Calculated properties

| formula | system | functional | remark | transition-state energy relative to the separately adsorbed products [eV] | transition-state energy relative to that on the clean surface, both referenced to the gas phase [eV] |
|---|---|---|---|---|---|
| *CH$_{3}$OH → *CH$_{3}$O + *H on Mo(110) predosed with fluorine to 10.7 atoms nm⁻² | 1.12 nm² cell | rev-vdW-DF2 | this method missed its lab check on clean surfaces' barriers; the layer has a lower arrangement that the search missed; the barrier may be too high, as the path starts above the reactants' lowest state; counts from the reactant's rearranged layer; the top may be too high, as its layer is in a higher form than the reactant's | 1.98 | 0.31 |